Computed values

## WSi2 (tungsten silicide), step edge parallel to [001] between (110) terraces, C11b structure, unreconstructed, one layer high
r2SCAN+rVV10 on rescaled PBEsol geometries results
remark: this method missed its lab check; not converged with the slab's thickness or the k-mesh; the unreconstructed terrace may be unstable against steps; sensitive to numerical error, as the lowest step costs so little
step energy ratio β/β_[1-10] (per unit length): 365.73